Simulation summary

| formula | symmetry | case | theory | remark | result |
|---|---|---|---|---|---|
| nitrogen vacancy with an added oxygen atom near the interface of Al2SiO5 deposited on GaN(0001) | - | at a depth of 1.5 Å in GaN, measured from interface 1 between its Ga face (0001) and Al2SiO5 | TASK | one site in one model; shallow levels aren't counted | stable charge state for EF from EV to EC in GaN 1 e |
| OH-terminated α-cristobalite SiO2(101) with 4.9 OH nm⁻² as single silanols | - | reaction O-SnBr3* + H2O → O-SnBr2(OH)* + HBr (co-reactant's ligand exchange; following O-H* + SnBr4 → O-SnBr3* + HBr; the grafted Sn is bonded to one O of the surface), cell area 1.63 nm² | transition-state theory on HSE06-D3(BJ)//r²SCAN+rVV10 with a CCSD(T) cluster correction | r2SCAN+rVV10 missed its lab check on barriers; the products lie above the transition state | base-10 logarithm of the forward reaction rate constant (s⁻¹) from the adsorbed complex at 300 °C 2.3; base-10 logarithm of the forward reaction rate constant (s⁻¹) from the adsorbed complex at 400 °C 3.7 |
| 4H-carborundum | - | Pt substitutional on Si (PtSi), 4H polytype, charge 0, spin 1, on the hexagonal site of Si, about Cs symmetry, nucleus: Pt with 4 C at 2.03 to 2.09 Å, part of the defect and with the most spin | PBEsol on HSE06 geometries | the ground state is unsure | Voronoi spin population of the atom 0.584 electrons |
| (0001)-oriented hexagonal La2O3 with a hydroxylated surface carrying 10.0 OH sites per nm² | - | surface O atom (bonded to 3 La, and to Al of the adsorbate; 0.3 Å below the adsorbate-free surface's top heavy atom) beside the adsorbed product of the step O-AlMeCl* + H2O → O-AlCl(OH)* + CH4 (earlier: AlMe2Cl monomer binds at O-H and loses Me as CH4), at a coverage of 0.83/nm² | PBEsol ΔSCF on r²SCAN+rVV10 geometries | its lab check passed, but had no case like this; one of several forms of this termination; the surface is metastable, as it has a lower form; the substrate's O line converged slowly; the product may have lower forms; a little less sure, as it converged slowly | O 1s relative binding energy (substrate line set to zero) 0.65 eV |
| hydroxylated α-Al2O3(0001) surface with 15.3 bridging OH groups per nm² | - | band of the rock of CH3 bonded to Si (mixed with the bend of OH bonded to two Al; 4 modes per cell) at the reacting site before the step O-H* + O-SiMe2(NMe2)* → (O)2SiMe2* + HNMe2 (earlier: SiMe2(NMe2)2 binds at O-H and loses NMe2 as HNMe2), 1.4 nm² surface cell | r²SCAN+rVV10 | such values missed their lab check in r2SCAN+rVV10 | harmonic wave number of the lowest-energy mode in the band 743 cm⁻¹; harmonic wave number of the uppermost mode in the band 833 cm⁻¹ |
| zinc-blende GaAs | F-43m | Sn on Ga's site next to a vacancy of Ga, charge 0, spin 1, about Cs symmetry, nucleus: Sn with 4 As at 2.58 to 2.61 Å, part of the defect, 5.93 Å from the atom with the most spin | DD-PBE0 on HSE06 geometries | probably depends on the cell's size; the isotropic part lacks core polarization | a_iso(¹¹⁹Sn) -17.5 MHz; ¹¹⁹Sn dipolar hyperfine coupling T (A∥ = a_iso + 2T) -5.01 MHz |
| H2O on the mixed hafnium/nitrogen-terminated HfN (100) surface | - | - | r²SCAN+rVV10//rev-vdW-DF2 | the same calculation in rev-vdW-DF2 missed its lab check | Ead (negative = bound) -0.90 eV |
| amorphous In-Ga-Zn-O (In:Ga:Zn = 1:4:1) | - | O atom (bonded to 3 Ga at 1.84 to 1.97 Å), sample 7, generated by quenching, no defect introduced | LAK on r²SCAN geometries | such values missed their lab check; a learned potential made the glass | ¹⁷O QCC (C_Q) 4.42 MHz |
| bixbyite-phase Y2O3(111) after hydroxylation, with 3.1 OH/nm² in bridging positions | - | surface Y atom (bonded to 5 O, and to N of the adsorbate; 1.3 Å below the adsorbate-free surface's top heavy atom; one of 2 alike) beside the adsorbed product of the step O-H* + Ti(NMe2)4 → O-Ti(NMe2)3* + HNMe2, at a coverage of 0.52/nm² | PBEsol ΔSCF on r²SCAN+rVV10 geometries | its lab check passed, but had no case like this; its calibration, in a metal, may not carry over; the product may have lower forms; less sure for a transition metal in a compound | EB(Y 3d5/2) (adsorbate-free surface E_vac = 0, calibrated to one experimental line) 159.96 eV |
| diamond cubic elemental silicon | - | Ga–Zn complex (GaSi–ZnSi), μ_tot(q = 0) = 1 μB, μ_tot(q = -1) = 0 μB | DD-r²SCAN + one-dimensional multiphonon theory with HSE06 coupling | depends on the cell's size; from an extrapolated curve; other routes probably dominate; such values missed their lab check badly, and real capture can be far faster | σp(T = 300 K) for direct multiphonon capture of a hole at a defect of charge -1 4.9e-16 cm² |
| aminated monoclinic HfO2(001) slab with 3.8 NH2 and 3.8 OH per nm², both in bridge sites | - | Mo atom (bonded to 2 O and 2 Cl, and to O of the surface) of intact adsorbed MoO2Cl2, at a coverage of 0.95/nm² | PBEsol ΔSCF on r²SCAN+rVV10 geometries | its lab check passed, but had no case like this; the surface is metastable, as it has a lower form; its calibration, in a metal, may not carry over; less sure, as electrons probably drifted into a level that the hole pulls down; functionals disagree widely; less sure for a transition metal in a compound | EB(Mo 3d5/2) (adsorbate-free surface E_vac = 0, calibrated to one experimental line) 236.34 eV |
| wurtzite gallium mononitride | P63mc | B–Fe complex (BGa–FeGa), ground-state configuration in each charge state | DFT-HSE06 | not checked against measurements | trap level Et − Ev (+1/0) 0.27 eV; rate of change with pressure of ET − EV for the (+1/0) level -37 meV/GPa; pressure coefficient of the energy separation from the (+1/0) level up to the CBM 75 meV/GPa |